{"compound": "RbTl3I4", "space_group": "Cmmm", "method": "SevenNet-0 (machine-learned potential)", "bulk modulus B0 [GPa]": 12}